Calculated properties

As-for-Si substitution near the Si4O5N2/Si(001) interface, interface 2, depth 1.6 Å into a-Si4O5N2, CN(N) = 1, CN(O) = 3 by r2SCAN (remark: one site in one model; one charge is only metastable; includes a wider rearrangement of the stack; the same calculation in HSE06 missed its lab check) -> transition level above valence band of Si (0/-1) 0.81 eV
reaction Ti(CH3CH(CH3)O)2* → Ti(CH3CH(CH3)O)(CH3C(CH3)O)* + H* on Si/Ti-terminated C54-TiSi2(131) (axes a < b < c) by RPBE//rev-vdW-DF2 (remark: this method puts whole depositions too far uphill) -> reaction energy (each species adsorbed separately) 0.55 eV
gaseous InH(OEt), name: ethoxohydridoindium by binary-encounter-Bethe (BEB) theory on G0W0 levels//ωB97X-D3(BJ) (remark: not checked against measurements) -> total electron-impact ionization cross section at 8 eV 0.00759 Å², total electron-impact ionization cross section at 10 eV 0.299 Å², total electron-impact ionization cross section at 12 eV 0.927 Å², total electron-impact ionization cross section at 15 eV 2.28 Å², total electron-impact ionization cross section at 20 eV 4.94 Å², total electron-impact ionization cross section at 30 eV 8.72 Å²
β-Ga2O3 [C2/m], Hf on Ga's site next to Zn on Ga's site, charge +1, spin 1/2, on the Ga site with 4 O at a mean 1.84 Å and the Ga site with 6 O at a mean 2.00 Å, about C1 symmetry, nucleus: Ga with 4 O at 1.82 to 1.87 Å, 3.19 Å from the atom with the most spin by HSE06 (remark: the sign means little, as η is near 1) -> quadrupole coupling eQVzz/h of ⁶⁹Ga 19.4 MHz, field-gradient asymmetry η 0.91
tetragonal (P42/nmc) phase of Hf0.5Zr0.5O2 with cation-site La on 3.12% of cation sites and anion-site F on 1.56% of anion sites, fully relaxed, single Zr16Hf15LaO63F SQS by PBEsol (remark: the same calculation in r2SCAN+rVV10 missed its lab check) -> energy relative to the polar Pca21 phase 45.8 meV per formula unit
amorphous In-Ga-Zn oxide (In:Ga:Zn = 2:3:1), O atom (bonded to 1 In and 2 Ga at 1.80 to 2.15 Å), defect-free, quenched sample 3 by r2SCAN (remark: such values missed their lab check; a learned potential made the glass) -> quadrupole coupling C_Q of ¹⁷O 4.09 MHz, field-gradient asymmetry η 0.86
fourth transition state in the aqueous cleavage of the Si-O bond of SiF3-OGa(OH)2(H2O) (a cluster model of a silicate of Ga) by HF, 3 further explicit waters, etchant at 1 mol/L, associative path; at this point: H transfer by ωB97M-V/SMD//B3LYP-D4 -> Si-O Wiberg bond order (bond to the leaving group) 0.44, intrinsic atomic orbital charge on the central Si 1.98 e, intrinsic atomic orbital charge on the leaving O -0.81 e
clean Ge(001)-2×1, reaction SiF4(g) → SiF3* + F* (dissociative adsorption; the two halves go to the two atoms of one dimer) at whichever two nearby dimer atoms give the lowest path (bare Ge and bare Ge), 2.56 nm² cell by rev-vdW-DF2//r2SCAN+rVV10 (remark: not checked against measurements) -> adsorption energy before reaction (negative if bound) -0.24 eV, reaction energy (from the separated reactants to the product) -0.28 eV
amorphous InGaZnO4 with a low mass density of 4.75 g cm⁻³, Zn atom (bonded to 4 O; 3.20 Å from the defect) at two interstitial H from a split H2 (charge 0; as one H on metal and a hydroxyl; the metals nearest to either H are Zn at 1.9 Å, In at 1.9 Å, Ga at 2.4 Å, In at 2.5 Å and Zn at 3.2 Å) by LAK on r2SCAN geometries (remark: such values missed their lab check; a learned potential made the glass) -> quadrupole coupling C_Q of ⁶⁷Zn 34.7 MHz
A-type lanthanum sesquioxide, Si_La-V_O associate, charge +2, spin 1/2, on the O site with 6 La at a mean 2.73 Å, about Cs symmetry, nucleus: La with 6 O at 2.35 to 2.71 Å, with the most spin by HSE06 (remark: the isotropic part lacks core polarization) -> principal ¹³⁹La hyperfine value (smallest in size) 225 MHz, principal ¹³⁹La hyperfine value (middle in size) 225 MHz, principal ¹³⁹La hyperfine value (largest in size) 323 MHz
amorphous 4:1:1 indium-gallium-zinc oxide, O atom (bonded to 3 In and 1 Zn; 2.65 Å from the defect) at interstitial H (charge +1; as a hydroxyl; nearest metals In at 2.7 Å, Zn at 2.7 Å, Zn at 2.8 Å, In at 2.8 Å and In at 2.9 Å) by LAK on r2SCAN geometries (remark: such values missed their lab check; a learned potential made the glass) -> quadrupole coupling C_Q of ¹⁷O 3.17 MHz
single phosphorus atom on the (100) face of rhodium by PBEsol (remark: not checked against measurements) -> adsorption energy from the free atom (negative if bound) -6.913 eV
bare Pd(111) substrate, ordered monolayer of the carboxylic acid C19H38O2 (R-COOH → RCOO* + ½ H2, R = octadecyl), 3.81 molecules/nm², 1 per cell by optB88-vdW on rev-vdW-DF2 geometries (remark: this kind of calculation missed its lab check; r2SCAN+rVV10's magnetism here may be an artefact; such changes were mostly too negative; noisy by about 0.05 eV) -> change in work function on coating -1.06 eV
a free-standing (110) film of 6 cation layers cut from rutile (P42/mnm) GeO2, 2×1 cell, bare, doped with 2 Sc for Ge and 1 O vacancy per 36 Å² cell, dopants in the middle layers by one-shot HSE06 on r2SCAN+rVV10 orbitals and geometries (remark: not checked against measurements) -> solution energy (taking up bixbyite Sc2O3 and giving off rutile GeO2) 1.396 eV per Sc
cadmium(II) telluride (CdTe) [F-43m], Ag interstitial at the perfect screw dislocation, Burgers vector 1/2⟨110⟩, line along ⟨110⟩, core structure: shuffle set, in the middle of a six-membered ring, one defect per 18.5 Å of line by r2SCAN (remark: this method missed its lab check in Si; the core shifts or is rebuilt, so it depends on the defects' spacing) -> binding energy to the dislocation (positive if they attract, Fermi level 0.12 eV above the valence band) 0.47 eV, binding energy to the dislocation (positive if they attract, Fermi level 1.07 eV above the valence band) 0.47 eV
gas-phase insertion TiCpCl3 + SiF2 → Ti(SiClF2)CpCl2 by r2SCAN-D4//ωB97X-D3(BJ) (remark: the same calculation in ωB97M-V missed its lab check on activation energies) -> activation enthalpy at 298 K (from separated reactants, singlet path) -7.6 kJ/mol
wurtzite gallium mononitride, Mn_Ga-Li_i associate, charge +1, spin 2, about C1 symmetry, nucleus: Ga with 4 N at 1.93 to 1.96 Å, 3.01 Å from the atom with the most spin by HSE06 (remark: the sign means little, as η is near 1) -> quadrupole coupling eQVzz/h of ⁶⁹Ga -7.48 MHz, field-gradient asymmetry η 0.93
Pt(CH3)2(CO)2 adsorbed on Si-terminated PtSi(011) (axes b < a < c) with 15.8 Si per nm² adsorbed beforehand, A = 1.58 nm² by rev-vdW-DF2 (remark: the surface itself rearranges; the search may have missed a lower arrangement of the layer) -> shortest bond from adsorbate Pt to surface Si 2.47 Å, longest Pt-C bond length within the adsorbate 2.12 Å, C-O bond length within the adsorbate 1.15 Å
bare, unpassivated amorphous HfO2, surface Hf atom (bonded to 5 O, and to Cl of the adsorbate; 1.7 Å below the adsorbate-free surface's top heavy atom) beside reacted HfCl4 (split into Cl3Hf (on Hf and O) and Cl (on Hf)), adsorbed at an areal density of 0.84/nm² by r2SCAN ΔSCF on r2SCAN+rVV10 geometries (remark: its lab check passed, but had no case like this; one small patch, and a learned potential made the glass; other products may be lower; less sure for a transition metal in a compound) -> core-level Hf 4f7/2 binding-energy shift (relative to the substrate's own line) 0.28 eV, initial-state part of the Hf 4f7/2 shift (relative to the substrate's own line) 0.29 eV, final-state (screening) part of the Hf 4f7/2 shift (relative to the substrate's own line) -0.01 eV
amorphous W2C with one added B atom, inserted into the largest voids, then relaxed, average over sites by RPBE on r2SCAN geometries (remark: the same calculation in r2SCAN missed its lab check; a learned potential made the glass; the glass settled further at some sites; other atoms move most in some hops; some hops end in hardly any well; single hops understate the barrier to diffusion) -> barrier of the easiest single hop 0.90 eV, solution energy at the easiest hop's saddle (against bulk B) 0.71 eV
bare Cu2O(111), C atom (bonded to O and Mo, and to O and 2 Cu of the surface) of intact adsorbed Mo(CO)6, coverage 0.81 per nm² by r2SCAN ΔSCF on r2SCAN+rVV10 geometries (remark: not checked against measurements; another termination may be more stable; the surface is metastable, as it has a lower form; partly dissociated, with a bond stretched by over 18%; includes a rearrangement of the slab; a bond of the surface opens; less sure, as electrons probably drifted into a level that the hole pulls down) -> core-level C 1s binding-energy shift (relative to C bonded to O and Mo in gaseous hexacarbonylmolybdenum) -1.16 eV, final-state (screening) part of the C 1s shift (relative to C bonded to O and Mo in gaseous hexacarbonylmolybdenum) -2.34 eV
TS3 for Si–O bond cleavage in SiF3-OSi(OH)3 (SiO2 cluster model) by aqueous OH⁻, 1 further explicit water, etchant at 1 mol/L, associative path; at this point: Si-O breaks and H transfer by ωB97M-V/SMD//B3LYP-D4 -> Si-O Wiberg bond order (bond to the leaving group) 0.30, intrinsic atomic orbital charge on the central Si 1.96 e, intrinsic atomic orbital charge on the leaving O -0.96 e
binding of the C2H3O2⁻ anion to [Cr(C2H3O2)(H2O)5]²⁺ yielding [Cr(C2H3O2)2(H2O)4]⁺ + H2O in water, ligand, in any protonation state: acetate by PBE0-D3(BJ)/SMD//B3LYP-D4 with no outer waters (remark: the same calculation in ωB97M-V/SMD missed its lab check; the method's mean absolute error on like measurements is 10.0 log units) -> log10 of the binding constant at 25 °C 12.5
clean rutile SnO2(110), reaction Hf(NMe2)4 → Hf(NMe2)3* + NMe2* (dissociative adsorption), surface supercell of 1.29 nm² by HSE06-D3(BJ)//r2SCAN+rVV10 (remark: not checked against measurements; an electron probably moves on adsorption; charge probably enters the slab's conduction band, so it's sensitive to the k-mesh and method; its electronic state is in doubt; sensitive to the slab's thickness; the surface has already gained unpaired spins) -> adsorption energy before reaction (negative if bound) -4.34 eV